formula  space group  system  method  unit-cell parameter a [Å]  b-axis lattice constant [Å]  lattice parameter c [Å]  average bond length at the dopant site (6 nearest neighbors) [Å]  per-atom volume change ΔV/V_0 [%]
ordered W0.5Mo0.5STe  Cm  Al dopant on a Mo site, 1-in-6 replacement  r²SCAN+D3(BJ)  14.04  3.289  5.903  2.654  0.408